shorted metal-ferroelectric-metal structure of Pca2_1 Hf0.5Zr0.5O2(001) with W(110) as top and bottom electrodes, 8 cation planes thick, ordered alloy, bcc W strained to fit the film, abrupt single-domain model, polarization counted from cubic fluorite, with Zr in place of all the outermost cations at its top interface, polarized toward the top interface, at the interface that the polarization points away from | r²SCAN+rVV10 (remark: not checked against measurements) | number of contacts from film O to electrode W, normalized by interface area: 18.9 per nm² | minimum distance between O in the film and W in the electrode: 2.06 Å | average O(film)–W(electrode) contact distance: 2.18 Å | number of contacts from film Zr to electrode W, normalized by interface area: 13.9 per nm² | minimum distance between Zr in the film and W in the electrode: 2.95 Å | average Zr(film)–W(electrode) contact distance: 3.42 Å